According to r2SCAN+U+rVV10, vanadium(III) fluoride (VF$_{3}$) (space group Imma, #74) has a calculated band gap of 1.65 eV.